Simulation summary

With rev-vdW-DF2, we obtain for atomic H on O-precovered Ir(111) (5.0 O/nm²) (lateral cell area: 1.61 nm²) a minimum adsorbate–surface H–Ir distance of 1.60 Å.